Simulation summary

| Formula | Space group | Case | Method | Remark | Result |
|---|---|---|---|---|---|
| the reaction BC* → B* + C* on Al-terminated Al3Ta(110) | - | - | rev-vdW-DF2 | - | boron-carbon distance in the activated complex (bond being broken) 2.62 Å; abs(ν_imag) at the TS, rigid slab 212 cm⁻¹; net Bader charge of the adsorbate at the transition state -4.15 e; zero-point energy correction to the forward activation energy -0.05 eV |
| In-Ga-Zn oxide (amorphous, 1:1:2 metal atomic ratio) | - | Zn atom (neighbours O at 1.88, 1.91 and 2.00 Å; H at 1.80 Å; nearest metal In at 3.05 Å; 1.8 Å from the defect) at an O vacancy holding two H (charge +2; as one H on metal and a hydroxyl; the missing O was bonded to 1 In, 1 Ga and 2 Zn; nearest metals In at 2.0 Å, Zn at 2.2 Å, Zn at 2.4 Å, Ga at 2.6 Å and Zn at 3.5 Å) | HSE06 on r2SCAN geometries | such values missed their lab check; a learned potential made the glass; includes a lasting rearrangement of the glass | ⁶⁷Zn NMR quadrupolar coupling parameter C_Q -29.1 MHz; asymmetry parameter of the nuclear quadrupole interaction 0.28 |
| 4H-carborundum | P63mc, hexagonal | N-O pair (N_i–O_i), 4H polytype, charge 0, spin 1/2, about Cs symmetry, nucleus: C with 4 Si at 1.84 to 1.93 Å, 3.14 Å from the atom with the most spin, mean of 2 alike | r2SCAN on HSE06 geometries | this charge is never the stable one; in a test radical the isotropic part was over 25% off the all-electron value | A_iso(¹³C) 30.0 MHz; anisotropic ¹³C HFC A_aniso (A∥ = A_iso + 2A_aniso) 4.50 MHz |
| AlN(0001), with NH2 on three in four of the top Al atoms and NH3 on the rest, after adsorbing 1.0 HF per nm² | - | 1.00 nm² cell | r2SCAN+rVV10 | from a provisional projection; the polar slab has an unscreened field | baseline mean ICOHP per surviving Al–N back bond, prior to modification, surface Al that goes on to bond 1 added F -5.86 eV; final-state average ICOHP of the unbroken back bonds to N of surface Al atoms having 1 added F neighbors -5.73 eV |
| C2H4 adsorbed on Al/Ni-terminated NiAl(110) precovered with 6.4 Al(CH3) per nm² | - | 0.94 nm² cell | rev-vdW-DF2 | this method missed its lab check on clean surfaces; it binds differently on the clean surface | change in adsorption energy relative to the clean surface (positive = weaker binding) 0.35 eV |
| gas-phase abstraction Ir(EtCp)(chd) + H → Ir(cyclo[CH2CHCHCHCHCH])(EtCp) + H2 | - | chd: 1,3-cyclohexadiene | PW6B95-D3(BJ)//ωB97X-D3(BJ) | the same calculation in ωB97M-V missed its lab check on activation energies | enthalpic barrier at 298 K from infinitely separated reactants along the doublet reaction path 6.2 kJ/mol |
| Si at the Σ7 (21-30)[0001] symmetric tilt grain boundary in hcp Ru | - | 1.64 solute atoms per nm² | DFT (PBEsol) | the same calculation in r2SCAN missed its lab check | segregation energy at the most stable site, relative to the most stable site in bulk Ru (negative = bound) -1.42 eV |
| Pd7Se2 | P21/c | r2SCAN structure, axes b < a < c | DFT (r2SCAN) | - | average Fermi velocity 2.97 ×10⁵ m/s |